crystal, system, functional, remark, result
the aqueous cleavage of the Si-O bond of Si(NH2)2(OH)-OSiH3 (a cluster model of silicon oxynitride) by HF with H3O⁺, "3 further explicit waters, etchant at 1 mol/L, its parts already together, an alternative to the lowest path found, associative path", ωB97M-V/SMD//B3LYP-D4, "this method missed its lab check; rough, as a constrained structure stands in for a saddle", Gibbs energy barrier at 25 °C (largest rise from the reactants or any minimum reached first) 39.1 kJ/mol
aqueous cleavage of the Si-Sb bond of SiH2(OH)-SbH2 (a cluster model of antimony-doped silicon) by HF, "3 further explicit waters, etchant at 1 mol/L, associative path", PBE0-D3(BJ)/SMD//B3LYP-D4, this method missed its lab check, "Gibbs energy barrier at 25 °C (largest rise from the reactants or any minimum reached first) 55.5 kJ/mol; log10 of the Eyring rate per bond in s⁻¹ (25 °C, 1 mol/L of etchant) 3.1"
"aqueous reaction Si(NH2)3-NHSiH3 + HF + HCl (Si–N cleavage, silicon nitride cluster model)", "3 further explicit waters, etchant at 1 mol/L, its parts already together, a second alternative to the lowest path found, associative path", ωB97M-V/C-PCM//B3LYP-D4, this method missed its lab check; ωB97M-V's Si-N barriers are far below those from measured etch rates, Gibbs energy barrier at 25 °C (largest rise from the reactants or any minimum reached first) 77.6 kJ/mol
the aqueous cleavage of the Si-C bond of SiF3-CH2SiH3 (a cluster model of SiC or SiCO) by water, "3 further explicit waters, in pure water, an alternative to the lowest path found, associative path", DLPNO-CCSD(T)/CBS//B3LYP-D4 plus ωB97M-V/SMD solvation, this method missed its lab check, Gibbs energy barrier at 25 °C (largest rise from the reactants or any minimum reached first) 165.8 kJ/mol
"aqueous cleavage of the Si-O bond of Si(OH)-O at a corner of the cube Si8O12, whose other corners bear H (a cluster model of SiO2) by water", "3 further explicit waters, in pure water, an alternative to the lowest path found, associative path", ωB97M-V/C-PCM//B3LYP-D4, this method missed its lab check, Gibbs energy barrier at 25 °C (largest rise from the reactants or any minimum reached first) 112.0 kJ/mol
aqueous oxidation of the Si-Si bond of SiH(GeH3)2-SiH3 (a cluster model of SiGe) by HO2⁻, "3 further explicit waters, etchant at 1 mol/L, multistep oxidation", r2SCAN-D4/SMD//B3LYP-D4, this method missed its lab check, "Gibbs energy barrier at 25 °C (largest rise from the reactants or any minimum reached first) 37.4 kJ/mol; log10 of the Eyring rate per bond in s⁻¹ (25 °C, 1 mol/L of etchant) 6.2"
"Si nitride Si-N bond cleavage by F⁻ (Si(OH)3-NHSiH3 cluster, water as solvent)", "no further explicit waters, etchant at 1 mol/L, an alternative to the lowest path found, associative path", DLPNO-CCSD(T)/CBS//B3LYP-D4 plus ωB97M-V/SMD solvation, "this method missed its lab check; with so few waters the separated reactants lie too high, so the etchant seems too reactive; ωB97M-V's Si-N barriers are far below those from measured etch rates", Gibbs energy barrier at 25 °C (largest rise from the reactants or any minimum reached first) 109.6 kJ/mol
oxidation of the Ge–Si bond in the SiGe cluster model Ge(OH)3-SiH3 by H2O2 in aqueous solution, "3 further explicit waters, etchant at 1 mol/L, multistep oxidation", PBE0-D3(BJ)/SMD//B3LYP-D4, this method missed its lab check; ωB97M-V's barriers for Ge and SiGe are far above those from measured etch rates, "Gibbs energy barrier at 25 °C (largest rise from the reactants or any minimum reached first) 77.7 kJ/mol; log10 of the Eyring rate per bond in s⁻¹ (25 °C, 1 mol/L of etchant) -0.8"
"aqueous cleavage of the Zn-O bond of Zn(OH)(H2O)2-OSn(OH)3 (a cluster model of an oxide of In, Ga, Zn or Sn, such as IGZO or ITO) by water", "3 further explicit waters, in pure water, hydrolysis", r2SCAN-D4/SMD//B3LYP-D4, "this method missed its lab check; the metal has fewer neighbors than in many solids, so may react far more easily than its film; the metal may hold too few waters; ωB97M-V's barriers on metals are below measured ones; forms with a further bridge, which can be much lower, were left out", "Gibbs energy barrier at 25 °C (largest rise from the reactants or any minimum reached first) 23.6 kJ/mol; log10 of the Eyring rate per bond in s⁻¹ (25 °C, in pure water) 8.7"
P–O scission by HF2⁻(aq) in PO(OH)2-OPO(OH)2 (PSG cluster model), "3 further explicit waters, etchant at 1 mol/L, an alternative to the lowest path found, associative path", r2SCAN-D4/SMD//B3LYP-D4, this method missed its lab check, Gibbs energy barrier at 25 °C (largest rise from the reactants or any minimum reached first) 97.5 kJ/mol
Si-H bond oxidation by aqueous HO2⁻ (SiGe cluster model SiH2(GeH3)-H), "3 further explicit waters, etchant at 1 mol/L, multistep oxidation", ωB97M-V/SMD//B3LYP-D4, "this method missed its lab check; probably too high, as this functional overestimates saddles with a long O-O bond", "Gibbs energy barrier at 25 °C (largest rise from the reactants or any minimum reached first) 85.1 kJ/mol; log10 of the Eyring rate per bond in s⁻¹ (25 °C, 1 mol/L of etchant) -2.1; log10 of the second-order Eyring rate constant per bond in L mol⁻¹ s⁻¹ (25 °C, dilute limit) -2.1"
the aqueous cleavage of the B-O bond of B(OH)2-OSi(OH)3 (a cluster model of borosilicate glass) by acid hydrolysis with H3O⁺, "1 further explicit water, etchant at 1 mol/L, associative path", PBE0-D3(BJ)/SMD//B3LYP-D4, "this method missed its lab check; with so few waters the separated reactants lie too high, so the etchant seems too reactive", "Gibbs energy barrier at 25 °C (largest rise from the reactants or any minimum reached first) 72.7 kJ/mol; log10 of the Eyring rate per bond in s⁻¹ (25 °C, 1 mol/L of etchant) 0.1"
cleavage of the Si–Cl bond in SiH3-Cl by aqueous HF, "3 further explicit waters, etchant at 1 mol/L, associative path", PBE0-D3(BJ)/SMD//B3LYP-D4, "this method missed its lab check; rough, as its top isn't a saddle", "Gibbs energy barrier at 25 °C (largest rise from the reactants or any minimum reached first) 43.5 kJ/mol; log10 of the Eyring rate per bond in s⁻¹ (25 °C, 1 mol/L of etchant) 5.2"
the aqueous cleavage of the Si-C bond of Si(OSiH3)3-CH3 (a cluster model of a low-k organosilicate) by two HF, "3 further explicit waters, etchant at 1 mol/L, its parts already together, an alternative to the lowest path found, associative path", r2SCAN-D4/SMD//B3LYP-D4, this method missed its lab check, Gibbs energy barrier at 25 °C (largest rise from the reactants or any minimum reached first) 164.6 kJ/mol
the aqueous cleavage of the Si-N bond of Si(NH2)2(OH)-NHSiH3 (a cluster model of silicon nitride) by H2PO4⁻, "3 further explicit waters, etchant at 1 mol/L, associative path", PBE0-D3(BJ)/SMD//B3LYP-D4, this method missed its lab check; ωB97M-V's Si-N barriers are far below those from measured etch rates, "Gibbs energy barrier at 25 °C (largest rise from the reactants or any minimum reached first) 36.5 kJ/mol; log10 of the Eyring rate per bond in s⁻¹ (25 °C, 1 mol/L of etchant) 6.4"
H2F3⁻-mediated Si–N bond breaking in the Si(NHSiH3)2(OH)-NHSiH3 cluster model of silicon nitride in water, "3 further explicit waters, etchant at 1 mol/L, associative path", PBE0-D3(BJ)/SMD//B3LYP-D4, this method missed its lab check; ωB97M-V's Si-N barriers are far below those from measured etch rates, "Gibbs energy barrier at 25 °C (largest rise from the reactants or any minimum reached first) 50.5 kJ/mol; log10 of the Eyring rate per bond in s⁻¹ (25 °C, 1 mol/L of etchant) 4.0"
aqueous cleavage of the Si-O bond of Si(OSi(OH)3)2(OH)-OSi(OH)3 (a cluster model of SiO2) by OH⁻, "3 further explicit waters, etchant at 1 mol/L, associative path", LC-ωPBE-D3(BJ)/SMD//B3LYP-D4, this method missed its lab check, "Gibbs energy barrier at 25 °C (largest rise from the reactants or any minimum reached first) 69.0 kJ/mol; log10 of the Eyring rate per bond in s⁻¹ (25 °C, 1 mol/L of etchant) 0.7"
Sn-O bond-breaking step in wet etching of a tin-oxo resist by aqueous HF (cluster model Sn(CH3)(OH)2-OSn(OH)2CH3), "3 further explicit waters, etchant at 1 mol/L, a path on which the metal first binds the new group", ωB97M-V/C-PCM//B3LYP-D4, "this method missed its lab check; the metal has fewer neighbors than in many solids, so may react far more easily than its film; the metal may hold too few waters; ωB97M-V's barriers on metals are below measured ones; forms with a further bridge, which can be much lower, were left out", "Gibbs energy barrier at 25 °C (largest rise from the reactants or any minimum reached first) 62.8 kJ/mol; log10 of the Eyring rate per bond in s⁻¹ (25 °C, 1 mol/L of etchant) 1.8"
"Si-N hydrolysis reaction, assisted by H2PO4⁻, in aqueous etching of silicon nitride (modeled as a SiF3-N(SiH3)2 cluster)", "3 further explicit waters, etchant at 1 mol/L, an alternative to the lowest path found, associative path", r2SCAN-D4/SMD//B3LYP-D4, this method missed its lab check; ωB97M-V's Si-N barriers are far below those from measured etch rates, Gibbs energy barrier at 25 °C (largest rise from the reactants or any minimum reached first) 54.3 kJ/mol
Si–N bond cleavage by HF together with H3O⁺ in the silicon nitride cluster model Si(NH2)F2-NH2 in aqueous solution, "3 further explicit waters, etchant at 1 mol/L, its parts already together, associative path", ωB97M-V/C-PCM//B3LYP-D4, this method missed its lab check; ωB97M-V's Si-N barriers are far below those from measured etch rates, "Gibbs energy barrier at 25 °C (largest rise from the reactants or any minimum reached first) 84.7 kJ/mol; log10 of the Eyring rate per bond in s⁻¹ (25 °C, 1 mol/L of preassociated etchant) -2.0"
Si etch reaction in which OH⁻(aq) accompanied by N(CH3)4⁺(aq) cleaves the Si-Si bond of the model cluster SiH(SiH3)2-SiH3, "3 further explicit waters, etchant at 1 mol/L, its parts already together, associative path", ωB97M-V/C-PCM//B3LYP-D4, this method missed its lab check, "Gibbs energy barrier at 25 °C (largest rise from the reactants or any minimum reached first) 37.6 kJ/mol; log10 of the Eyring rate per bond in s⁻¹ (25 °C, 1 mol/L of preassociated etchant) 6.2"
water-induced splitting of the Si–N linkage of Si(OH)3-NH2 (a molecular model of silicon nitride) in aqueous media, "2 further explicit waters, in pure water, associative path", r2SCAN-D4/SMD//B3LYP-D4, this method missed its lab check; ωB97M-V's Si-N barriers are far below those from measured etch rates, "Gibbs energy barrier at 25 °C (largest rise from the reactants or any minimum reached first) 38.3 kJ/mol; log10 of the Eyring rate per bond in s⁻¹ (25 °C, in pure water) 6.1"
Si–Si bond oxidation in SiH2(SiH3)-SiH3 (Si cluster model) by aqueous HO2⁻, "3 further explicit waters, etchant at 1 mol/L, multistep oxidation", r2SCAN-D4/SMD//B3LYP-D4, this method missed its lab check, "Gibbs energy barrier at 25 °C (largest rise from the reactants or any minimum reached first) 28.2 kJ/mol; log10 of the Eyring rate per bond in s⁻¹ (25 °C, 1 mol/L of etchant) 7.9"
the aqueous cleavage of the Ge-Ge bond of Ge(SiH3)2(OH)-GeH3 (a cluster model of SiGe) by OH⁻, "3 further explicit waters, etchant at 1 mol/L, associative path", LC-ωPBE-D3(BJ)/SMD//B3LYP-D4, this method missed its lab check; ωB97M-V's barriers for Ge and SiGe are far above those from measured etch rates, "Gibbs energy barrier at 25 °C (largest rise from the reactants or any minimum reached first) 110.8 kJ/mol; log10 of the Eyring rate per bond in s⁻¹ (25 °C, 1 mol/L of etchant) -6.6"